{"formula": "4H-SiC", "sg": "P6_3mc, no. 186", "case": "substitutional fluorine impurity at the carbon site (F_C), in its lowest form at each charge", "xc": "DD-r2SCAN", "remark": "its two charges lie on unlike sites or axes; not checked against measurements", "transition level above valence band (+3/+1) [eV]": 1.18, "pressure coefficient of the transition level's height above the valence band (+3/+1) [meV/GPa]": -1, "pressure coefficient of the transition level's depth below the conduction band (+3/+1) [meV/GPa]": 4}
{"formula": "monoclinic HfO2", "case": "interstitial hydrogen atom adjacent to an oxygen interstitial (H_i–O_i), in its lowest form at each charge", "xc": "r²SCAN", "remark": "the pair may not be bound; one charge would lose its carrier to a band; not checked against measurements", "transition level above valence band (+2/+1) [eV]": -0.04, "pressure coefficient of the transition level's height above the valence band (+2/+1) [meV/GPa]": -34, "pressure coefficient of the transition level's depth below the conduction band (+2/+1) [meV/GPa]": 39}